Computed values

Within r2SCAN meta-GGA, an O vacancy with added S near the Al2O3/GaN(0001) interface (depth 0.8 Å in a-Al2O3 from interface 1 with the Ga face (0001) of GaN) (remark: one site in one model; shallow levels aren't counted; includes a wider rearrangement of the stack) is found to have an energetically favoured charge state with E_F at the top of the GaN valence band of 2 e and a charge state with the lowest formation energy for E_F at the CBM of GaN of 0.00 e.